{"compound": "Cs3TlU2Te6", "space_group": "C2/m", "method": "r2SCAN+rVV10", "average partial charge on cesium by Bader partitioning [e]": 0.76, "average partial charge on thallium by Bader partitioning [e]": 0.42, "average partial charge on uranium by Bader partitioning [e]": 1.77, "average partial charge on tellurium by Bader partitioning [e]": -1.04}
{"compound": "RbBiGeS4", "space_group": "P21/c", "method": "r2SCAN+rVV10", "bulk elastic modulus [GPa]": 22}
{"compound": "Zr3Se4", "space_group": "Cmmm", "method": "r2SCAN meta-GGA", "cell volume per atom [A^3/atom]": 22}
{"compound": "Y4NiAu3", "space_group": "Pmm2", "method": "r2SCAN meta-GGA", "bulk resistivity times mean free path along the axis where the product is largest [×10⁻¹⁶ Ω m²]": 30.9}